compound, symmetry, system, theory, result
Ru₃RhPt₂, P3m1, -, r2SCAN, cell length a 2.718 angstrom; c lattice constant 13.30 angstrom; mass density 15.54 g/cm^3; average nearest-neighbour interatomic distance 2.648 angstrom; minimum nearest-neighbour distance 2.596 angstrom
Cd₈SSeTe₆, R3m, -, r2SCAN, cell length a 4.542 angstrom; c lattice constant 88.98 angstrom
Li₂O, Fm-3m, "P_Li, 1 in 32", PBEsol, cell length a 4.678 angstrom; ΔV_atom/V_atom 5.871 %
Pt₇AlGe₂, I4/mmm, "Sn_Ge, 1 in 6", r2SCAN, cell length a 3.973 angstrom; c lattice constant 20.48 angstrom; average nearest-neighbor distance at the 8-coordinate dopant site 2.677 angstrom; ΔV_atom/V_atom 1.990 %
Fe3Ge, Pm-3m, "Ag substituting for Ge, 25% Ag", PBEsol, cell length a 3.617 angstrom; average nearest-neighbor distance at the 12-coordinate dopant site 2.584 angstrom; ΔV_atom/V_atom 2.926 %
Sc₂CdSnO₆, R3, "Zr_Sc (site 2 of 2), 1 in 8", r2SCAN, cell length a 5.449 angstrom; c lattice constant 14.55 angstrom; average nearest-neighbor distance at the 6-coordinate dopant site 2.123 angstrom; ΔV_atom/V_atom 1.388 %
CaPd3Si2, Imm2, "Y substituting for Ca (site 2 of 2), 1 in 6", PBEsol, cell length a 7.158 angstrom; cell parameter along the b axis 9.781 angstrom; c lattice constant 5.626 angstrom; average nearest-neighbor distance at the 20-coordinate dopant site 3.333 angstrom; ΔV_atom/V_atom -0.257 %
Zr2TiNb2N5, I4mm, -, r2SCAN, cell length a 3.146 angstrom; c lattice constant 22.38 angstrom